DFT results

At the transition-state theory on HSE06-D3(BJ)//r2SCAN+rVV10 level, the reaction SiH3CH3(g) → SiH2CH3* + H* (dissociative adsorption) at the two atoms of one dimer (bare Si and bare Si) on clean Si(001)-2×1, with one As atom just under the site (2.36 nm² cell) (remark: r2SCAN+rVV10 missed its lab check on barriers; its electronic state is in doubt) shows a common logarithm of the barrier-crossing frequency per free site, in s⁻¹, from the gas at 1 Torr and 400 °C of 2.7, a common logarithm of the barrier-crossing frequency per free site, in s⁻¹, from the gas at 1 Torr and 600 °C of 2.5, a common logarithm of the barrier-crossing frequency per free site, in s⁻¹, from the gas at 1 Torr and 800 °C of 2.4, a common logarithm of the barrier-crossing frequency per free site, in s⁻¹, from the gas at 1 Torr and 1000 °C of 2.4, a log10 of the rate constant in s⁻¹ from the adsorbed state at 400 °C of 8.8 and a log10 of the rate constant in s⁻¹ from the adsorbed state at 600 °C of 9.6. According to transition-state theory on HSE06-D3(BJ)//r2SCAN+rVV10 with a ωB97M-V cluster correction, the etch step (*O)2SiF2 + Cl2(g) → (*O)SiClF2 + *OCl (Cl2 breaking the Si-O back bond; once the site has reacted with 1 HF) on noncrystalline SiO2 surface with 4.1 OH per 100 Å² (reacting Si: initial d(Si-F) = 1.57, 1.58 Å, d(Si-O) = 1.61, 1.61 Å, 1.61 Å bond broken, 1.45 nm² supercell) (remark: r2SCAN+rVV10 missed its lab check on barriers; a lower path may exist; one patch of a glass that a learned potential made; one site of one small amorphous model; the surface is metastable, as it has a lower form) has a log10 of the elementary-step rate per free surface site in s⁻¹ from the gas at p = 1 Torr and T = 25 °C of -51.7, a log10 of the elementary-step rate per free surface site in s⁻¹ from the gas at p = 1 Torr and T = 250 °C of -28.7, a log10 of the elementary-step rate per free surface site in s⁻¹ from the gas at p = 1 Torr and T = 600 °C of -16.2, a log10 of the rate constant in s⁻¹ for reaction from the adsorbed state at 25 °C of -47.2, a log10 of the rate constant in s⁻¹ for reaction from the adsorbed state at 250 °C of -22.0 and a log10 of the rate constant in s⁻¹ for reaction from the adsorbed state at 600 °C of -8.6. At the transition-state theory on HSE06-D3(BJ)//r2SCAN+rVV10 level, the etch step (*Si)SiF3 + HF(g) → *SiH + SiF4(g) (HF breaking the last Si-Si back bond; once the site has reacted with 2 F2) on Si(100)-(2×1), with one F on each dimer atom (1.18 nm² cell) (remark: r2SCAN+rVV10 missed its lab check on barriers) shows a log10 of the gas-surface reaction rate per open site in s⁻¹ at 1 Torr and 25 °C, gas phase as the initial state of -20.9, a log10 of the gas-surface reaction rate per open site in s⁻¹ at 1 Torr and 250 °C, gas phase as the initial state of -10.9, a log10 of the gas-surface reaction rate per open site in s⁻¹ at 1 Torr and 600 °C, gas phase as the initial state of -5.5 and a log10 of the rate constant (s⁻¹) from the adsorbed state at 25 °C of -13.6. According to transition-state theory on ωB97M-V//r2SCAN+rVV10 with a CCSD(T) cluster correction, the reaction N-H* + InMe3 → N-InMe2* + CH4 (first ligand exchange) on β-Si3N4(0001) terminated with 6.0 NH2 and 6.0 NH groups per nm² (lateral cell area of 1.50 nm²) (remark: r2SCAN+rVV10 missed its lab check on barriers) has a common logarithm of the barrier-crossing frequency per free site, in s⁻¹, from the gas at 1 Torr and 200 °C of -4.8, a common logarithm of the barrier-crossing frequency per free site, in s⁻¹, from the gas at 1 Torr and 300 °C of -4.0, a common logarithm of the barrier-crossing frequency per free site, in s⁻¹, from the gas at 1 Torr and 400 °C of -3.5, a log10 of the rate constant in s⁻¹ from the adsorbed state at 100 °C of -6.2, a log10 of the rate constant in s⁻¹ from the adsorbed state at 200 °C of -2.2 and a log10 of the rate constant in s⁻¹ from the adsorbed state at 300 °C of 0.4.